* BaSrTi₂O₆ (space group Fm3̄m): LDA (remark: doubtful: the cell and its end members may not have kept one structure) energy of mixing from SrTiO3 and BaTiO3 in the I4/mcm structure 9.433 meV/atom